When intermetallic TaMnAl (Imma, #74) is calculated with r2SCAN with spin-orbit coupling in second variation, the orbital moment of the most magnetic atom in r2SCAN is -0.014 μB.
When Mn2TaV3Sb2Te4 (P-3m1, #164) is calculated with r2SCAN with spin-orbit coupling in second variation, the orbital moment of the most magnetic atom in r2SCAN is 0.036 μB.
When low-temperature phase MnBi is calculated with r2SCAN with spin-orbit coupling in second variation, the orbital moment of the most magnetic atom in r2SCAN is 0.054 μB.
We ran r2SCAN with spin-orbit coupling in second variation on the potassium chromium osmium oxide KCr2OsO6 (P6_322, #182) and found that its orbital moment of the most magnetic atom in r2SCAN is -0.024 μB.
When Mn3CuPo4 (I-42m, #121) is calculated with r2SCAN with spin-orbit coupling in second variation, the orbital moment of the most magnetic atom in r2SCAN is 0.067 μB.
We ran r2SCAN with spin-orbit coupling in second variation on intermetallic FeZn (P4/mmm, #123) and found that its orbital moment of the most magnetic atom in r2SCAN is 0.053 μB.
When tetragonal CoSe (P4/nmm, #129) is calculated with r2SCAN with spin-orbit coupling in second variation, the orbital moment of the most magnetic atom in r2SCAN is 0.092 μB.
When the cobalt platinum antimonide Co3Pt4Sb (I4/mmm, #139) is calculated with r2SCAN with spin-orbit coupling in second variation, the orbital moment of the most magnetic atom in r2SCAN is 0.033 μB.
When intermetallic Y2Fe3Ir (R-3m, #166) is calculated with r2SCAN with spin-orbit coupling in second variation, the orbital moment of the most magnetic atom in r2SCAN is 0.072 μB.
We ran r2SCAN with spin-orbit coupling in second variation on intermetallic YCo5 (Imma, #74) and found that its orbital moment of the most magnetic atom in r2SCAN is 0.097 μB.
When intermetallic Co3Ga (P4/mmm, #123) is calculated with r2SCAN with spin-orbit coupling in second variation, the orbital moment of the most magnetic atom in r2SCAN is 0.065 μB.
When TaFe7C (Cmmm) is calculated with r2SCAN with spin-orbit coupling in second variation, the orbital moment of the most magnetic atom in r2SCAN is 0.057 μB.